{"compound": "SiHOH(ads) → OH(ads) + SiH(ads) on hexagonal MoSi2(10-11) (Si termination)", "method": "rev-vdW-DF2", "remark": "this method missed its lab check", "activation barrier from the adsorbed reactant [eV]": 0.23}
{"compound": "acetylacetonate transfer from adsorbed Zn(acac) to the Co(0001) surface to leave a bare Zn adatom", "system": "acac: acetylacetonate", "method": "r2SCAN+rVV10//rev-vdW-DF2", "remark": "the same calculation in rev-vdW-DF2 missed its lab check; the saddle is mainly another motion than the bond's breaking", "activation barrier from the adsorbed reactant [eV]": 0.54}
{"compound": "decomposition of adsorbed CH3CCHC(CH3)O to adsorbed CH3C(CH)O and adsorbed CH3C on Al/Co-terminated CoAl(110)", "method": "rev-vdW-DF2", "remark": "this method missed its lab check", "activation barrier from the adsorbed reactant [eV]": 0.47}
{"compound": "*Mo(NH2)(CO) → *Mo(CO) + *NH2 on β-Mo2N(001) (Mo/N-terminated)", "method": "r2SCAN+rVV10//rev-vdW-DF2", "remark": "the same calculation in rev-vdW-DF2 missed its lab check", "activation barrier from the adsorbed reactant [eV]": 1.13}
{"compound": "the reaction Al(CH2CHCH2)(C2H5)2* → Al(CH2CHCH2)(C2H5)* + C2H5* on Al/Rh-terminated RhAl(110)", "method": "rev-vdW-DF2", "remark": "this method missed its lab check", "activation barrier from the adsorbed reactant [eV]": 0.18, "energy of the transition state relative to the gas-phase reactant [eV]": -2.18}
{"compound": "the reaction cyclo[CH(SiCl3)CHCHCHCH]* → (Cp)* + SiCl3* on Ni/Si-terminated NiSi(010) (axes b < a < c)", "method": "optB88-vdW//rev-vdW-DF2", "remark": "the same calculation in rev-vdW-DF2 missed its lab check", "activation barrier from the adsorbed reactant [eV]": 1.77, "energy of the transition state relative to the gas-phase reactant [eV]": -0.51}
{"compound": "NH2NH* → NH2N* + H* on Mo(110)", "method": "r2SCAN+rVV10//rev-vdW-DF2", "remark": "the same calculation in rev-vdW-DF2 missed its lab check", "activation barrier from the adsorbed reactant [eV]": 1.06}
{"compound": "fragmentation of adsorbed CHNH2 into NH2 and CH adspecies on Al-terminated RuAl(100)", "method": "optB88-vdW//rev-vdW-DF2", "remark": "the same calculation in rev-vdW-DF2 missed its lab check", "activation barrier from the adsorbed reactant [eV]": 0.60}
{"compound": "adsorbed-state dissociation Al(CH3CH(CH2)CH3)(CH2CHCH2)* → Al(CH2CHCH2)* + CH3CH(CH2)CH3* on NiAl(110) terminated by both Al and Ni", "method": "rev-vdW-DF2", "remark": "this method missed its lab check", "activation barrier from the adsorbed reactant [eV]": 0.66}
{"compound": "reaction chd* → cyclo[CH2CHCHCHCHCH]* + H* on Ru(0001) precovered with 1.9 (EtCp) per nm²", "system": "1.59 nm² cell, chd: 1,3-cyclohexadiene", "method": "rev-vdW-DF2", "remark": "this method missed its lab check on clean surfaces' barriers", "activation barrier from the adsorbed reactant [eV]": 0.24}
{"compound": "fragmentation of adsorbed SiCl3OCH3 into CH3O and SiCl3 adspecies on Si-terminated TaSi2(10-12)", "method": "RPBE//rev-vdW-DF2", "remark": "DFT didn't follow the whole path; the reactant is unbound in this method, so this means little", "activation barrier from the adsorbed reactant [eV]": 0.83}
{"compound": "fragmentation of adsorbed CH3CH(CH3)NC(CH2)NCH(CH3)CH3 into CH3CH(CH3)NCCH2 and CH3CH(CH3)N adspecies on Si-terminated CoSi2(111)", "method": "rev-vdW-DF2", "remark": "this method missed its lab check", "activation barrier from the adsorbed reactant [eV]": 0.95}